At the WC level, L12 ZrAl3 in Pm-3m shows an average DOS within approximately ±0.2 eV of the Fermi level of 0.459 states/eV per atom and a mean magnitude of the group velocity on the Fermi surface of 7.116 10⁵ m/s.
At the EAM (force field) level, Ag5 Ni1 in No. 65 (biaxial ε_∥ = -0.75%, (001) plane) (remark: without LO-TO splitting) shows a highest optical phonon frequency at Γ of 187 cm⁻¹.
At the r2SCAN meta-GGA level, Co1 Rh5 in No. 123 (6 GPa) (remark: doubtful) shows an average DOS within approximately ±0.4 eV of the Fermi level of 1.223 states/eV per atom.
At the r2SCAN meta-GGA level, Ac1 Cs2 La1 S3 Se1 in No. 6 shows a mean atomic volume of 35.0 Å³/atom.
According to PET-OMat-S (machine-learned potential), Ag2 Mg1 Se3 Sn1 Te1 in No. 8 has a mean atomic volume of 29.7 Å³/atom.
According to r2SCAN meta-GGA, Cd1 Cu2 S2 Se2 Si1 in No. 5 has a hole effective mass (harmonic mean over directions) of 0.456 m0.
According to HSE06 hybrid DFT, Hg3Zn2S5 in Imm2 has a calculated minimum vertical band gap of 1.256 eV.
At the HSE06+BSE level, 3C-aluminum nitride (16 GPa) shows a refractive index at 589 nm including excitonic effects of 2.232. Measurements on AlN (P63mc) at ambient pressure find a refractive index of 2.11 (at 1550 nm, 300 K).
At the r2SCAN meta-GGA level, scandium trifluoride in No. 221 shows a static dielectric constant ε_0 of 7.4.
According to MACE-MPA-0 (machine-learned potential), Li2 Na2 O4 Sn1 in No. 12 has a G_VRH of 38.10 GPa, a Hill-averaged Young's modulus of 94.62 GPa, a ν_VRH of 0.242, a longitudinal sound velocity v_l (polycrystalline) of 5.587 km s⁻¹, a polycrystalline transverse sound velocity of 3.260 km s⁻¹ and an elastic Debye temperature θ_D of 464.1 K.
According to HSE06 hybrid DFT, RuRh3Sn8 in P422 (remark: doubtful) has an excess enthalpy over a mechanical mixture of I4/mcm RuSn₂ and I4/mcm RhSn₂ of -8.958 meV atom⁻¹.
According to r2SCAN+SOC, AgCuIn2Te4 in I-4 (at 3 GPa) has a mean atomic volume of 30.4 Å³/atom.
At the PET-OMat-S (machine-learned potential) level, IrPdGeSi in Pmn21 (remark: without LO-TO splitting) shows a highest optical phonon frequency at Γ of 378 cm⁻¹.
At the PET-MAD-S 1.6 (machine-learned potential) level, cubic CaZrF6 in Fm-3m shows a lowest Γ-point phonon frequency excluding acoustic modes (imaginary reported as negative) of 25.21 cm⁻¹.
At the DFT (PBEsol) level, Bi1 La1 Li2 S3 Se1 in No. 6 shows a mean atomic volume of 22.2 Å³/atom.
At the DFT (PBEsol) level, Ga1 Rh2 Si2 in No. 12 shows an average DOS within approximately ±0.4 eV of the Fermi level of 0.250 states/eV per atom and a max. Γ phonon freq. (computed cell) of 398.6 cm⁻¹.
At the DFT (PBEsol) level, Ag1 Co4 Cu1 Ni6 in No. 139 shows an excess enthalpy over a mechanical mixture of P4/mmm Co₂Ni₃Cu and P4/mmm Co₂Ni₃Ag of 1.216 meV atom⁻¹, a ν_VRH of 0.300, a longitudinal sound velocity v_l (polycrystalline) of 5.973 km s⁻¹, a polycrystalline transverse sound velocity of 3.195 km s⁻¹ and an elastic Debye temperature θ_D of 477.9 K.
At the HSE06 hybrid DFT level, Ba4CaTe5 in I4/mmm (+0.8% biaxial strain in the (110) plane) shows a calculated minimum vertical band gap of 2.285 eV, an E_strain of 1.295 meV atom⁻¹ and a mean biaxial stress (tension positive) of 0.608 GPa.
According to optB88-vdW, sellaite (magnesium fluoride) (strained +3% in shear between [001] and [110]) has a calculated minimum vertical band gap of 6.866 eV. Experiment gives unstrained MgF2 (P42/mnm) a band gap of 12.0 eV.
According to DD-r2SCANH+SOC, Ga2 O5 Zn2 in No. 160 (biaxial ε_∥ = +1.5%, (10-10) plane) has a calculated bandgap of 3.86 eV.
According to vdW-DF-cx, Br2 O1 Os1 in No. 71 has a lowest Γ-point phonon frequency excluding acoustic modes (imaginary reported as negative) of 88.63 cm⁻¹.
According to DFT (PBEsol), ordered SrMo₀.₅W₀.₅O₄ in No. 82 (remark: doubtful) has an electron band mass of 3.38 m0.
At the PBEsol+DMFT level, Co2 Ni1 Ru2 in No. 10 shows a largest screened d-shell local moment in the paramagnetic phase of 1.079 μ_B, a maximum short-time (τ = 0) d-shell moment of 1.702 μ_B and a m*/m_band of 2.296.
According to DFT (PBEsol), F6 H3 K1 Na2 in No. 12 has a static dielectric constant ε_0 of 5.1.